First-principles data

We ran rVV10 on In4Bi3SbS4 (space group P1) and found that its electron effective mass is 0.10 mₑ.
We ran HSE on HfGeS2 (space group R-3m) (remark: without LO-TO splitting) and found that its highest optical phonon frequency at Γ is 359 cm⁻¹.
When MgZnGeS4 (space group I-4) is calculated with vdW-DF-cx, the formation enthalpy is -0.88 eV per atom.
We ran r²SCAN on CsAuO (space group Cmcm) and found that its formation enthalpy is -0.92 eV per atom.